DFT results

| Formula | Case | Method | Remark | BE(Hf 4f7/2) relative to E_vac of the surface prior to adsorption (single-line experimental calibration) [eV] |
|---|---|---|---|---|
| OH-terminated m-HfO2(-111) (terminal OH: 2.3 nm⁻², bridging OH: 2.3 nm⁻²) | surface Hf atom (bonded to 6 O, and to F of the adsorbate; 1.9 Å below the adsorbate-free surface's top heavy atom) beside intact adsorbed HF, θ = 0.76 nm⁻² | PBEsol ΔSCF on r2SCAN+rVV10 geometries | its lab check passed, but had no case like this; its calibration, in a metal, may not carry over; at best metastable, as a reacted form is lower; less sure for a transition metal in a compound | 21.26 |